Simulation summary

Sc6PtSn2 (P31m), neutral Pt interstitial, 27-atom cell, from the pure elements by r2SCAN-L (remark: doubtful: it includes the strain energy of another functional's geometry) → E_f -0.65 eV
Ti6PtAu (Pm-3), neutral Au monovacancy, 32-atom supercell, elemental reference states by PET-OMAD-S (machine-learned potential) → E_f 4.08 eV
In4Ga3N7 (R3m), neutral In-on-Ga antisite (site 1 of 3), 42-atom cell, from the pure elements by vdW-DF2 (remark: doubtful: it includes the strain energy of another functional's geometry) → E_f 1.40 eV
Y2IrPt3Al4 (P-4m2), neutral Pt on the Ir site, 40-atom supercell, elemental reference states by r2SCAN+SOC (remark: doubtful: it includes the strain energy of another functional's geometry) → E_f -0.36 eV
TaNbMoP3 (Amm2), neutral P monovacancy (next to 2 Nb and 4 Ta), 30-atom supercell, elemental reference states by r2SCAN+SOC (remark: doubtful: it includes the strain energy of another functional's geometry) → E_f 4.30 eV
Pd12Ag3Ge (P4/mmm), neutral Ge on the Ag site (site 2 of 2), 32-atom supercell, elemental reference states by rev-vdW-DF2 (remark: doubtful: it includes the strain energy of another functional's geometry) → E_f -1.43 eV
RbMnP (P4/nmm), neutral P monovacancy, 24-atom supercell, elemental reference states by DFT (r2SCAN) (remark: doubtful: it includes the strain energy of another functional's geometry) → E_f 3.01 eV
Co3Pd (P4/mmm), neutral O interstitial, Co-rich limit, 32-atom supercell by r2SCAN+rVV10 (remark: doubtful: it includes the strain energy of another functional's geometry) → E_f 1.56 eV